{"formula": "SbBO4", "sg": "Cmcm", "xc": "r²SCAN", "magnetic moment [Bohr magnetons per atom]": 0.0}
{"formula": "Cs2TeI6", "sg": "Fm-3m", "xc": "HSE06 under pressure (with r2SCAN+rVV10's cells and pressures)", "dE_g/d ln V of the lowest direct gap (HSE06) [eV]": 1.51}
{"formula": "MoLi2O4", "sg": "C2/c", "xc": "HSE06", "calculated band gap [eV]": 5.9}
{"formula": "HfRb2F6", "sg": "P-3m1", "xc": "r²SCAN", "D_calc [g cm⁻³]": 4.99, "signed distance to the hull of all other phases (positive above) [meV per atom]": -21, "E_coh [eV/atom]": 5.16}
{"formula": "V5Cs2O13", "sg": "I4mm", "xc": "r2SCAN+U", "magnetic moment [Bohr magnetons per atom]": 0.0}
{"formula": "LiGaH4", "sg": "I41/amd", "xc": "r²SCAN", "magnetic moment [Bohr magnetons per atom]": 0.0}
{"formula": "NiMnSi", "sg": "Pnma", "xc": "r²SCAN", "heat of formation [eV/atom]": -0.5}
{"formula": "L12 Al3Ho", "xc": "PBE", "remark": "4f moments left out", "magnetic moment [Bohr magnetons per atom]": 0.0}
{"formula": "Ba2TlCsI6", "sg": "R3", "xc": "PBE", "atomic volume [Å³ per atom]": 57}
{"formula": "FeLiSi2O6", "sg": "P2_1", "xc": "r2SCAN+U", "heat of formation [eV/atom]": -2.5}
{"formula": "CuLi2F4", "sg": "P2/c", "xc": "r²SCAN", "calculated band gap [eV]": 1.4}
{"formula": "WRb2F6", "sg": "P-3m1", "xc": "r2SCAN+U", "atomic volume [Å³ per atom]": 17}